Computed values

HSE06 with spin-orbit coupling, spins along c gives Ruddlesden-Popper strontium orthotitanate (space group I4/mmm, no. 139) a signed inversion gap at the HSE06 level (positive if normal, negative if inverted) of 3.66 eV and an energy gap Eg from HSE06 with spin-orbit interaction of 3.50 eV.
HSE06 with spin-orbit coupling predicts that TlSrI3 (space group Cmcm) has a signed inversion gap at the HSE06 level (positive if normal, negative if inverted) of 3.84 eV, an energy gap Eg from HSE06 with spin-orbit interaction of 3.70 eV and a topological gap (HSE06) of 0.00 eV.
HSE06 with spin-orbit coupling gives barium triselenide (space group P-42₁m, no. 113) a signed inversion gap at the HSE06 level (positive if normal, negative if inverted) of 1.99 eV, an energy gap Eg from HSE06 with spin-orbit interaction of 1.81 eV and a topological gap (HSE06) of 0.00 eV.
HSE06 with spin-orbit coupling gives Bi₂Te₂Se (space group R-3m, no. 166) a signed inversion gap at the HSE06 level (positive if normal, negative if inverted) of -0.69 eV, an energy gap Eg from HSE06 with spin-orbit interaction of 0.36 eV and a topological gap (HSE06) of 0.36 eV.
HSE06 with spin-orbit coupling predicts that Sn3Se2S2 (space group C2/m) has a signed inversion gap at the HSE06 level (positive if normal, negative if inverted) of 1.04 eV, an energy gap Eg from HSE06 with spin-orbit interaction of 0.53 eV and a topological gap (HSE06) of 0.00 eV.
HSE06 with spin-orbit coupling gives AgPtO2 (space group P2/m) a signed inversion gap at the HSE06 level (positive if normal, negative if inverted) of 1.88 eV and an energy gap Eg from HSE06 with spin-orbit interaction of 1.65 eV.
HSE06 with spin-orbit coupling gives HgAg₂SiS₄ (space group I-42m, no. 121) a signed inversion gap at the HSE06 level (positive if normal, negative if inverted) of 1.66 eV, an energy gap Eg from HSE06 with spin-orbit interaction of 1.51 eV and a topological gap (HSE06) of 0.00 eV.
HSE06 with spin-orbit coupling gives hafnium trisulfide (space group P2₁/m, no. 11) a signed inversion gap at the HSE06 level (positive if normal, negative if inverted) of 2.36 eV, an energy gap Eg from HSE06 with spin-orbit interaction of 1.94 eV and a topological gap (HSE06) of 0.00 eV.
HSE06 with spin-orbit coupling gives CsCl-type silver fluoride a signed inversion gap at the HSE06 level (positive if normal, negative if inverted) of 2.04 eV, an energy gap Eg from HSE06 with spin-orbit interaction of 1.18 eV and a topological gap (HSE06) of 0.00 eV.
HSE06 with spin-orbit coupling gives KAuSe2 (space group P4/mbm) a signed inversion gap at the HSE06 level (positive if normal, negative if inverted) of 2.99 eV, an energy gap Eg from HSE06 with spin-orbit interaction of 1.66 eV and a topological gap (HSE06) of 0.00 eV.
HSE06 with spin-orbit coupling predicts that Bi₂P₂S₃ (space group R-3m, no. 166) has a signed inversion gap at the HSE06 level (positive if normal, negative if inverted) of -1.25 eV, an energy gap Eg from HSE06 with spin-orbit interaction of 0.00 eV and a topological gap (HSE06) of 0.00 eV.
HSE06 with spin-orbit coupling predicts that In2SnSe4 (space group C2/m) has a signed inversion gap at the HSE06 level (positive if normal, negative if inverted) of 0.77 eV, an energy gap Eg from HSE06 with spin-orbit interaction of 0.14 eV and a topological gap (HSE06) of 0.00 eV.